As measured, Pb2MnTeO6 (Fm-3m) has a density of 8.643 g/cm³ (cubic, single crystal, X-ray density).
Task: estimate the DFT-HSE06 result for Pb2MnTeO6 [Fm-3m] (remark: not the ground state).
Answer: mass density 8.683 g/cm^3, average nearest-neighbor distance ⟨dNN⟩ 2.126 angstrom, a-axis lattice constant 8.093 angstrom and average nearest-neighbor distance at the 12-coordinate Pb site 2.863 angstrom

Task: estimate the MACE-MPA-0 (machine-learned potential) result for ScNi4Cu [#216] (at 4 GPa) (remark: without LO-TO splitting).
Answer: top zone-centre optical mode 357 cm^-1

Q: What does PET-OMAD-S (machine-learned potential) give for stannite Cu2ZnGeS4?
A: The orientation-averaged phonon thermal conductivity at 300 K is 10.52 W/m-K, the lattice thermal conductivity perpendicular to the c axis at 300 K is 10.80 W/m-K, the lattice thermal conductivity parallel to c (300 K) is 9.951 W/m-K and the average κL at 300 K (isotopically pure) is 10.69 W/m-K.

Task: estimate the DFT-PBEsol result for HfWN2 [#187].
Answer: atomic volume 12 Å3/atom

Q: What does SevenNet-l3i5 (machine-learned potential) give for MgNiP [#187] (remark: without LO-TO splitting)?
A: The top zone-centre optical mode is 375 cm^-1.

Task: estimate the SCAN0 result for Y2GeO5 [#36] (+2% equibiaxial strain in (001)).
Answer: calculated bandgap 4.8 eV

Q: What does DFT-HSE06 give for FeNiSi8 [Cmmm]?
A: The E_f is 0.0 eV atom⁻¹.

Task: estimate the BEEF-vdW result for Zr2WGe2Si4 [#21].
Answer: E_f -0.4 eV atom⁻¹